Calculated properties

| formula | symmetry | functional | result | measured |
|---|---|---|---|---|
| Sr2MnPtO6 | I4/m, No. 87 | r2SCAN+U | D(EF) with spin-orbit interaction 0.32 per eV per atom | - |
| HfS2 | R-3m, No. 166 | GW (G0W0 from r2SCAN) | calculated direct band gap 3.26 eV; Z_VBM 0.76; quasiparticle weight at the conduction band minimum 0.78; calculated SOC-corrected band gap 2.11 eV; calculated smallest direct gap including spin–orbit coupling (SOC) 3.19 eV | HfS2 (P-3m1): band gap 1.96 eV |